Computed values

orthorhombic Y2CuSi3 (Imm2) was studied in r2SCAN meta-GGA, where its volume-normalised absorption cross-section of a small spherical particle in water over 400–700 nm equals 15 μm²/μm³ and its volume-normalised absorption cross-section of a small spherical particle in water over 700–1350 nm equals 5.3 μm²/μm³.
Ca2Bi (P4/nmm) was studied in r2SCAN+rVV10, where its volume-normalised absorption cross-section of a small spherical particle in water over 400–700 nm equals 7.5 μm²/μm³ and its volume-normalised absorption cross-section of a small spherical particle in water over 700–1350 nm equals 3.2 μm²/μm³.
monoclinic Sr4Au2Bi5 (P2/m) was studied in r2SCAN+rVV10, where its volume-normalised absorption cross-section of a small spherical particle in water over 400–700 nm equals 33 μm²/μm³ and its volume-normalised absorption cross-section of a small spherical particle in water over 700–1350 nm equals 4.1 μm²/μm³.
orthorhombic Pt2PdGe (Fmmm) was studied in r2SCAN meta-GGA, where its volume-normalised absorption cross-section of a small spherical particle in water over 400–700 nm equals 11 μm²/μm³ and its volume-normalised absorption cross-section of a small spherical particle in water over 700–1350 nm equals 2.8 μm²/μm³.
tetragonal HfTiPd (P4/mmm) was studied in r2SCAN meta-GGA, where its volume-normalised absorption cross-section of a small spherical particle in water over 400–700 nm equals 13 μm²/μm³ and its volume-normalised absorption cross-section of a small spherical particle in water over 700–1350 nm equals 4.1 μm²/μm³.
Within r2SCAN meta-GGA, CaAuZn2Sn (I4mm) is found to have a volume-normalised absorption cross-section of a small spherical particle in water over 400–700 nm of 16 μm²/μm³ and a volume-normalised absorption cross-section of a small spherical particle in water over 700–1350 nm of 7.8 μm²/μm³.
Within r2SCAN meta-GGA, orthorhombic YMg5Rh2 (Immm) is found to have a volume-normalised absorption cross-section of a small spherical particle in water over 400–700 nm of 22 μm²/μm³ and a volume-normalised absorption cross-section of a small spherical particle in water over 700–1350 nm of 3.5 μm²/μm³.
Within r2SCAN+rVV10, orthorhombic AgAuSnSe4 (Imma) is found to have a volume-normalised absorption cross-section of a small spherical particle in water over 400–700 nm of 15 μm²/μm³ and a volume-normalised absorption cross-section of a small spherical particle in water over 700–1350 nm of 9.9 μm²/μm³.
Within r2SCAN meta-GGA, YSc2Al (Immm) is found to have a volume-normalised absorption cross-section of a small spherical particle in water over 400–700 nm of 18 μm²/μm³ and a volume-normalised absorption cross-section of a small spherical particle in water over 700–1350 nm of 5.7 μm²/μm³.
orthorhombic SrCaPt2Sn4 (Amm2) was studied in r2SCAN meta-GGA, where its volume-normalised absorption cross-section of a small spherical particle in water over 400–700 nm equals 16 μm²/μm³ and its volume-normalised absorption cross-section of a small spherical particle in water over 700–1350 nm equals 7.9 μm²/μm³.
Within r2SCAN meta-GGA, orthorhombic nickel trialuminide (Cmcm) is found to have a volume-normalised absorption cross-section of a small spherical particle in water over 400–700 nm of 11 μm²/μm³ and a volume-normalised absorption cross-section of a small spherical particle in water over 700–1350 nm of 3.4 μm²/μm³.
Within r2SCAN meta-GGA, rhombohedral Mg2Pd3Bi2 (R3m) is found to have a volume-normalised absorption cross-section of a small spherical particle in water over 400–700 nm of 15 μm²/μm³ and a volume-normalised absorption cross-section of a small spherical particle in water over 700–1350 nm of 9.8 μm²/μm³.